{"formula": "CSe₂", "sg": "Pa3̄", "case": "2 GPa", "xc": "LDA", "CBM effective mass [m_0]": 1.18}
{"formula": "C₆N₆S₃", "sg": "P2₁/m", "xc": "rVV10", "CBM effective mass [m_0]": 2.55}
{"formula": "elpasolite Cs₂NaInCl₆", "xc": "mTASK", "CBM effective mass [m_0]": 0.73}
{"formula": "Pb₂Hg₄SSe₅", "sg": "P3m1", "xc": "HSE06", "CBM effective mass [m_0]": 0.11}
{"formula": "SnBiTe₃", "sg": "P3̄1m", "xc": "r²SCAN+D3(BJ)", "remark": "doubtful: the gap is so narrow that the bands may be inverted", "CBM effective mass [m_0]": 0.09}
{"formula": "Mg3BN3", "sg": "P4/mmm", "xc": "PBEsol", "remark": "doubtful: the gap is so narrow that the bands may be inverted", "CBM effective mass [m_0]": 0.24}
{"formula": "NaYbO₂", "sg": "R3̄m", "xc": "SCAN+rVV10", "CBM effective mass [m_0]": 0.39}
{"formula": "LiNbO3-type MgTiO₃", "sg": "R3c", "case": "[11̄00] axis strained uniaxially by +1.5%", "xc": "HSE06", "remark": "doubtful", "CBM effective mass [m_0]": 1.70}